Task: estimate the SCAN result for TiSnSi2O8 (space group P-4m2).
Answer: computed electronic band gap 4.20 eV

Task: estimate the WC result for Fe2Ni (space group I4/mmm) (started as Fmmm).
Answer: total magnetic moment per atom 1.87 μB per atom

Q: What does PBE+U give for AgCrS2 (space group R3m) (-2% biaxial strain parallel to (0001))?
A: The total magnetic moment per atom is 0.75 μB per atom.

Task: estimate the PBE+D3(BJ) result for Sb2S3 (space group R-3m).
Answer: single-crystal elastic constant C33 41.43 GPa, single-crystal elastic constant C44 24.22 GPa and VRH Poisson's ratio 0.229

Q: What does SevenNet-l3i5 (machine-learned potential) give for SrPbSn2O6 (space group I-42m)?
A: The formation energy from the elements is -1.80 eV per atom.

Task: estimate the DFT-PBEsol result for Ti2PtNiSi2 (space group Pmn21) (-0.75% biaxial strain in the (010) plane).
Answer: DOS within ~0.4 eV of E_F 0.458 states/eV per atom, strain energy 1.875 meV/atom and mean in-plane stress (negative in compression) -2.763 GPa

Task: estimate the DFT-PBEsol result for zinc-blende CdS.
Answer: lattice constant a 5.833 Å, theoretical density 4.836 g/cm³ and average distance from each atom to its closest neighbor 2.526 Å
When it is measured, a = 5.818 Å (β (cubic)) and the density is 4.82 g/cm³ (cubic).

Task: estimate the DFT-PBEsol result for a sheet of TiSSe (on the lattice of MoSSe).
Answer: DOS within ~0.2 eV of E_F 0.320 states/eV per atom

Q: What does PBE+D3(BJ) give for Te-I (-1% biaxial strain parallel to (0001))?
A: The lowest Γ-point phonon frequency excluding acoustic modes (imaginary reported as negative) is 79.58 cm^-1.

Task: estimate the DFT (r2SCAN) result for AlGaAsP (space group Pmm2) (-2.4% biaxial strain in the (010) plane).
Answer: m_h* (harmonic average over directions) 0.256 mₑ, strain energy 14.05 meV/atom and mean in-plane stress (negative in compression) -4.444 GPa

Task: estimate the DFT-PBE result for Mn2AuAl (space group Pmmm).
Answer: DOS within ~0.2 eV of E_F 0.739 states/eV per atom, average electron speed at the Fermi level 3.223 10⁵ m/s, electron spin polarization in an energy window around E_F -50.93 % and largest local spin magnetic moment μ_spin 3.292 μB

Task: estimate the DFT-PBEsol result for HfTiO4 (space group P4/nbm) (relaxed from P4/nbm).
Answer: lattice constant a 5.042 Å, c 4.858 Å, theoretical density 7.807 g/cm³, average distance from each atom to its closest neighbor 1.915 Å and minimum nearest-neighbour distance for Ti 1.862 Å
Measurements on HfTiO4 (Pbcn) find a density of 7.21 g/cm³.

Task: estimate the PET-MAD-S 1.6 (machine-learned potential) result for CaMgNH (space group I-4m2).
Answer: bulk modulus B_0 72 GPa

Task: estimate the DFT-PBE result for MgSnSSe (space group Pmm2).
Answer: formation energy from the elements -0.77 eV per atom

Task: estimate the DFT-PBE result for CdHgTe2 (space group Pmn2_1).
Answer: lattice constant a 4.702 Å, unit cell dimension b 9.393 Å, c 6.621 Å, theoretical density 6.453 g/cm³ and average distance from each atom to its closest neighbor 2.871 Å

Q: What does DFT-PBE give for Al2SbAs (space group P-4m2)?
A: The single-crystal elastic constant C13 is 41.35 GPa, the single-crystal elastic constant C33 is 88.11 GPa and the single-crystal elastic constant C44 is 42.08 GPa.